Calculated properties

* ordered Cd0.5Zn0.5Te [R3m]: Stillinger-Weber (force field) min. optical phonon freq. at Γ (imag. as negative) 54.03 cm^-1
* MnFe4Ni11 [Cm], +1.2% biaxial strain in the (010) plane: PBE longest Mn–X distance (X = first-shell neighbor) 2.603 angstrom, strain perpendicular to the (010) plane -1.470 %
* PtTe4V [P2/m], -2.4% biaxial strain in the (001) plane: MACE-MPA-0 (machine-learned potential) energy relative to the unstrained structure 5.404 meV atom⁻¹, average in-plane normal stress (+ tensile, − compressive) -1.372 GPa
* F12Fe3K2Li [C2/m]: PBE+U largest single-site spin moment (m_max) 4.420 μ_B
* GaAl5P3As3 [P3m1], -1% biaxial strain in the (0001) plane: r2SCAN strain perpendicular to the (0001) plane 0.491 %
* Br4Cd3Cl2 [P-1], -3.6% biaxial strain in the (100) plane, other dimensions held: rev-vdW-DF2 (remark: doubtful) harmonic mean of the directional hole effective masses 1.065 mₑ
* Ga2AlN3 [P3m1], +1.6% uniaxial strain along [0001]: PBEsol (remark: without LO-TO splitting) maximum zone-center phonon frequency (no LO-TO splitting) 727 cm^-1
* CN4Si2 [Aea2]: PBE+D3(BJ) (remark: doubtful) harmonic mean of the directional hole effective masses 2.453 mₑ
* O4PbSn3 [Cm], at 1 GPa: rev-vdW-DF2 computed E_g^dir 1.459 eV
* β-Cr2N [P-31m], +0.75% biaxial strain in the (0001) plane: PBEsol computed electronic band gap 0.00 eV; vs observed: unstrained Cr2N (P-31m): band gap 0 eV (metallic, no gap)
* nickeline (NiAs) [P63/mmc], +1% biaxial strain in the (10-10) plane: PET-OMat-S (machine-learned potential) energy relative to the unstrained structure 1.447 meV atom⁻¹, average in-plane normal stress (+ tensile, − compressive) 1.606 GPa
* BiLiO2 [R-3m]: BLYP computed E_g^dir 1.444 eV
* MoSi4Ti2W [Pm], +3% biaxial strain in the (001) plane, other dimensions held: WC electronic density of states near the Fermi level (within about 0.2 eV) 0.488 states/eV per atom
* Li2O4VZn [P-6m2]: PET-OMat-S (machine-learned potential) (remark: without LO-TO splitting) maximum zone-center phonon frequency (no LO-TO splitting) 726 cm^-1
* NbO6Pb2Ti [P4/mmm]: SevenNet-l3i5 (machine-learned potential) stiffness matrix element C44 58.21 GPa
* Mo3S6TaTe2 [P-6m2]: LDA electronic density of states near the Fermi level (within about 0.4 eV) 0.232 states/eV per atom
* Ag2GaTe4V [I-4]: PBE0 largest single-site spin moment (m_max) 2.004 μ_B
* ordered W0.5Mo0.5O3 [P21], +3% uniaxial strain along [100]: PBEsol m_e* 0.38 mₑ
* BaCaO6Ti2 [Fm-3m]: PBEsol crystal density 5.127 g/cm³, mean NN distance 2.117 angstrom, unit-cell parameter a 7.820 angstrom, ⟨d⟩ from the Ca site to its 12 NNs 2.765 angstrom
* ordered In0.5Ga0.5P [P3m1]: PBE min. optical phonon freq. at Γ (imag. as negative) 61.45 cm^-1
* As2EuNiTm [P63mc]: PBE+U cell volume per atom 22.1 Å3/atom
* Al2Ni [P-3m1], -2.4% uniaxial strain along [0001], other dimensions held: PBEsol mean NN distance 2.426 angstrom, shortest Al–neighbor distance in the first coordination shell 2.426 angstrom, longest Al–X distance (X = first-shell neighbor) 2.426 angstrom
* Mn3Ni2PtSb3 [P3m1]: AM05 (remark: doubtful: it includes the strain energy of another functional's geometry) ΔH_f -0.16 eV per atom
* InGa2P3 [P3m1], -2.4% biaxial strain in the (11-20) plane: GW (G0W0@LDA) computed electronic band gap 1.46 eV